Within r2SCAN+rVV10, GeSe₄Sn₃ (space group Pm) is found to have an EFG Vzz (Ge) of -7.45 ×10²¹ V/m², a quadrupole asymmetry parameter for germanium of 0.23, a size of the Ge NMR quadrupolar coupling CQ of 35.3 MHz and a highest Ge NQR frequency of 5.86 MHz.